{"formula": "triclinic C4H14N2O10S2V", "sg": "P-1", "xc": "r2SCAN+U+rVV10", "electron m* (∥ a) [m_e]": 2.6}
{"formula": "Mg3In2S6", "sg": "R3", "xc": "r2SCAN+rVV10", "in-plane (ab) electron effective mass [m_e]": 0.28, "effective mass of electrons along the crystallographic c axis [m_e]": 0.33}